Simulation summary

Within r²SCAN, NaCrTiO4 (Pmc2_1) is found to have a largest atomic moment of 2.38 μB, a magnetisation of 0.00 T and a lead of parallel spins over the best other order of -10.6 meV per magnetic atom.

Within r²SCAN, Ti4GaC2 (R-3m) is found to have a volume of 15 Å³/atom.